First-principles data

compound & symmetry & case & method & remark & result \\
\hline
Na2CdPbO4 & P2/m & neutral Na vacancy (site 2 of 2), 32-atom cell, from the pure elements & PET-OMat-S (machine-learned potential) & - & formation energy 3.2 eV \\
RuAl2 & Fddd & - & PBEsol+DMFT & - & maximum long-time d-shell magnetic moment in the paramagnetic phase 0.019 μB; largest unscreened (instantaneous) d-shell local moment 1.404 μB \\
InBiCu$_2$Se$_4$ & I$\bar{4}$2m, No. 121 & neutral selenium vacancy (V$_\text{Se}$), 32-atom cell, chemical potentials of the pure elements & r²SCAN & - & formation energy 1.7 eV \\
Cd$_2$MgCl$_6$ & C2/m, No. 12 & atomically thin sheet, 1-layer & rVV10 & - & IP 8.1 eV \\
SnTl$_2$Te$_5$ & Fmmm, No. 69 & substitutional bismuth on the tellurium site (Bi$_\text{Te}$) (4-fold site), 1 in every 20 substituted & HSE & doubtful: it includes the strain energy of another functional's geometry & substitution energy E$_{sub}$ 0.1 eV \\
MgSrSe$_2$ & R$\bar{3}$m, No. 166 & (11$\bar{2}$0) slab, d$_{slab}$ = 10.3 Å & r²SCAN & - & E$_{surf}$ 0.7 J m⁻² \\
ZnCoSb & F$\bar{4}$3m, No. 216 & neutral native antimony interstitial (Sb$_\text{i}$), 24-atom cell, chemical potentials of the pure elements & r2SCAN+rVV10 & doubtful: it includes the strain energy of another functional's geometry & formation energy 1.6 eV \\
In3Se2S2 & R3m & neutral S vacancy (site 1 of 2), 28-atom cell, from the pure elements & vdW-DF2 & doubtful: it includes the strain energy of another functional's geometry & formation energy 0.3 eV \\
Zn$_3$Cd$_2$MgS$_6$ & P3m1, No. 156 & substitutional arsenic on the sulfur site (As$_\text{S}$) (site 3 of 6), 1 in every 24 substituted & GGA-PBEsol & doubtful & substitution energy E$_{sub}$ 2.3 eV \\
SrNi2Si & Pmmn & - & GGA-PBEsol & - & DOS near E$_F$ (about ±0.2 eV) 0.400 states/eV per atom; Hill-averaged shear modulus G$_H$ 32.39 GPa; VRH Young's modulus 85.25 GPa; Poisson's ratio (Hill) 0.316; polycrystalline longitudinal elastic wave velocity v$_l$ 4.731 km/s; S-wave velocity of the polycrystalline material 2.454 km/s \\
CdScAl$_2$ & I4/mmm, No. 139 & - & GGA-PBEsol & - & DOS near E$_F$ (about ±0.4 eV) 0.526 states/eV per atom \\
AuPt$_3$La$_4$ & Pmm2, No. 25 & neutral gold on the lanthanum site (Au$_\text{La}$) (next to 7 Pt), supercell size: 32 atoms & BEEF-vdW & - & DOS near E$_F$ (about ±0.4 eV) 0.748 states/eV per atom \\